According to r2SCAN ΔSCF on r2SCAN+rVV10 geometries, a surface Ru atom (bonded to 3 H and 9 Ru, and to Cl of the adsorbate; 0.1 Å above the adsorbate-free surface's top heavy atom; one of 3 alike) beside adsorbed atomic Cl on Ru(0001), with a full layer of H in fcc hollows (coverage 0.99 per nm²) has a core-level Ru 3d5/2 binding energy (from the Fermi level, calibrated to one measured line) of 279.81 eV, a core-level Ru 3d5/2 binding-energy shift (relative to the substrate's own line) of -0.19 eV, an initial-state part of the Ru 3d5/2 shift (relative to the substrate's own line) of -0.10 eV and a final-state (screening) part of the Ru 3d5/2 shift (relative to the substrate's own line) of -0.09 eV.